We ran DFT-r2SCAN on Cd2Ru3O8 (C2/m) (remark: doubtful; without LO-TO splitting) and found that its highest phonon wavenumber at q = 0 (without LO–TO splitting) is 732 cm-1.

When Ti2MnIr2PdGa2 (P-4m2) is calculated with PET-OMat-S (machine-learned potential) (remark: without LO-TO splitting), the highest phonon wavenumber at q = 0 (without LO–TO splitting) is 304 cm-1.

When Cu3ScAl2Se6 (C2) is calculated with rVV10 (remark: without LO-TO splitting), the highest phonon wavenumber at q = 0 (without LO–TO splitting) is 333 cm-1.

We ran DFT-PBEsol on Cr7Ir (P4/mmm) (remark: doubtful; without LO-TO splitting) and found that its highest phonon wavenumber at q = 0 (without LO–TO splitting) is 330 cm-1.

When PtCoAl (C2/m) is calculated with DFT-PBEsol (remark: without LO-TO splitting), the highest phonon wavenumber at q = 0 (without LO–TO splitting) is 323 cm-1.

When MgPt2Al (P4/mmm) is calculated with DFT-PBEsol (remark: without LO-TO splitting), the highest phonon wavenumber at q = 0 (without LO–TO splitting) is 357 cm-1.

We ran PET-MAD-S 1.6 (machine-learned potential) on Ga6N3As2Sb (Cm) (remark: without LO-TO splitting) and found that its highest phonon wavenumber at q = 0 (without LO–TO splitting) is 621 cm-1.

We ran PET-OMat-S+D3(BJ) (machine-learned potential) on Ca4As2HBr (R-3m) (remark: without LO-TO splitting) and found that its highest phonon wavenumber at q = 0 (without LO–TO splitting) is 673 cm-1.

When Mn2FePb3 (Cmmm) is calculated with DFT-PBEsol (remark: without LO-TO splitting), the highest phonon wavenumber at q = 0 (without LO–TO splitting) is 246 cm-1.

We ran DFT-HSE06 on Pd4Ag3Al (I4/mmm) (remark: without LO-TO splitting) and found that its highest phonon wavenumber at q = 0 (without LO–TO splitting) is 233 cm-1.

When As2S2Se (R-3m) is calculated with PET-OMat-S+D3(BJ) (machine-learned potential) (remark: without LO-TO splitting), the highest phonon wavenumber at q = 0 (without LO–TO splitting) is 305 cm-1.

When TiNi2Al (P4/mmm) is calculated with HSEsol (remark: without LO-TO splitting), the highest phonon wavenumber at q = 0 (without LO–TO splitting) is 354 cm-1.

We ran PET-OMat-S (machine-learned potential) on V2WMo2 (R-3m) (remark: without LO-TO splitting) and found that its highest phonon wavenumber at q = 0 (without LO–TO splitting) is 270 cm-1.

When FeNi4Cu2 (C2/m) is calculated with PET-OMat-S (machine-learned potential) (remark: without LO-TO splitting), the highest phonon wavenumber at q = 0 (without LO–TO splitting) is 277 cm-1.

We ran PET-OMat-S (machine-learned potential) on VTa2Se4 (C2/m) (remark: without LO-TO splitting) and found that its highest phonon wavenumber at q = 0 (without LO–TO splitting) is 264 cm-1.

When LaSc3O6 (Imm2) is calculated with SevenNet-0+D3(BJ) (machine-learned potential) (remark: without LO-TO splitting), the highest phonon wavenumber at q = 0 (without LO–TO splitting) is 682 cm-1.

When ordered KGaI0.5Br2.5 (P1) is calculated with DFT-r2SCAN (remark: without LO-TO splitting), the highest phonon wavenumber at q = 0 (without LO–TO splitting) is 230 cm-1.

We ran DFT-PBEsol on Nb4Ru2NiAl9 (P4mm) (remark: without LO-TO splitting) and found that its highest phonon wavenumber at q = 0 (without LO–TO splitting) is 383 cm-1.

When Au6Si (P4/mmm) is calculated with DFT-PBEsol (remark: without LO-TO splitting), the highest phonon wavenumber at q = 0 (without LO–TO splitting) is 291 cm-1.

We ran rVV10 on C38H40Cl6N6O2S2 (P-1) (remark: without LO-TO splitting) and found that its highest phonon wavenumber at q = 0 (without LO–TO splitting) is 3113 cm-1.

When Co2Pt2Ni7 (C2/m) is calculated with EAM (force field) (remark: without LO-TO splitting), the highest phonon wavenumber at q = 0 (without LO–TO splitting) is 300 cm-1.

When ordered In0.8Al0.2P0.8Sb0.2 (Imm2) is calculated with GFN1-xTB (tight binding) (remark: without LO-TO splitting), the highest phonon wavenumber at q = 0 (without LO–TO splitting) is 368 cm-1.

We ran DFT-PBEsol on ZrAgGa (P63/mmc) (remark: without LO-TO splitting) and found that its highest phonon wavenumber at q = 0 (without LO–TO splitting) is 223 cm-1.

When Au5SnAs2 (Immm) is calculated with DFT-PBEsol (remark: without LO-TO splitting), the highest phonon wavenumber at q = 0 (without LO–TO splitting) is 168 cm-1.

When TiNb3Pd12 (P-3m1) is calculated with DFT-PBEsol (remark: without LO-TO splitting), the highest phonon wavenumber at q = 0 (without LO–TO splitting) is 226 cm-1.

When Pb4CdSe3Te2 (R-3m) is calculated with PET-OMat-S (machine-learned potential) (remark: without LO-TO splitting), the highest phonon wavenumber at q = 0 (without LO–TO splitting) is 151 cm-1.

We ran PET-OMAD-S (machine-learned potential) on LaVS4 (I41/a) (remark: without LO-TO splitting) and found that its highest phonon wavenumber at q = 0 (without LO–TO splitting) is 468 cm-1.

We ran MACE-MPA-0 (machine-learned potential) on LiCa2CuO4 (P4/mmm) (remark: without LO-TO splitting) and found that its highest phonon wavenumber at q = 0 (without LO–TO splitting) is 626 cm-1.

We ran HSE06+D3 on arsenic(III) chloride (R-3) (remark: without LO-TO splitting) and found that its highest phonon wavenumber at q = 0 (without LO–TO splitting) is 412 cm-1.

We ran SevenNet-l3i5 (machine-learned potential) on WTi3S4Se4 (R3m) (remark: without LO-TO splitting) and found that its highest phonon wavenumber at q = 0 (without LO–TO splitting) is 359 cm-1.

We ran PET-OMat-S (machine-learned potential) on HfTi2Si3 (P-1) (remark: without LO-TO splitting) and found that its highest phonon wavenumber at q = 0 (without LO–TO splitting) is 457 cm-1.

We ran DFT-PBEsol on Hf2AuAl (I4/mmm) (remark: without LO-TO splitting) and found that its highest phonon wavenumber at q = 0 (without LO–TO splitting) is 315 cm-1.